* substrate-free Hf0.5Zr0.5O2 film with a thickness of 8 cation layers, cut parallel to the (101) plane of the polar Pca21 crystal, polar axis c, Hf and Zr in alternate planes, with 1 × (O replaced by N on the positive face and H⁺ added on the negative face) per 37 Å² cell: PBEsol on r²SCAN+rVV10 geometries (remark: not checked against measurements; sensitive to the arrangement of H) vacuum level difference between the polar faces (positive minus negative) 0.33 eV
* a free-standing (011) film of 12 cation layers cut from polar orthorhombic (Pca21) HfO2, polar axis c, bare: PBEsol on r²SCAN+rVV10 geometries (remark: not checked against measurements; it may have no barrier to the lower form; only metastable) vacuum level difference between the polar faces (positive minus negative) -2.72 eV
* substrate-free ZrO2 film with a thickness of 6 cation layers, cut parallel to the (001) plane of the polar Pca21 crystal, 1×2 slab, polar c axis, OH⁻ and H⁺ adsorbed on the positive and negative faces respectively, 3 of each per 53 Å² cell: HSE06 on r²SCAN+rVV10 geometries (remark: not checked against measurements; sensitive to the arrangement of H) vacuum level difference between the polar faces (positive minus negative) 0.57 eV
* freestanding (0001)-oriented film of wurtzite ZnO (P63mc, 2 cation layers thick), 2×2 supercell, 2 F⁻ adsorbed on the positive surface and as many H⁺ on the negative surface per 36 Å² cell: r²SCAN+rVV10 (remark: not checked against measurements; sensitive to the arrangement of H) vacuum level difference between the polar faces (positive minus negative) 1.64 eV
* freestanding (0001)-oriented film of wurtzite AlN (P63mc, 6 cation layers thick), nothing adsorbed on either face: r²SCAN on r²SCAN+rVV10 geometries (remark: not checked against measurements; unsure, as the film's gap is nearly or fully closed in r2SCAN+rVV10; it may have no barrier to the lower form; only metastable) vacuum level difference between the polar faces (positive minus negative) -1.91 eV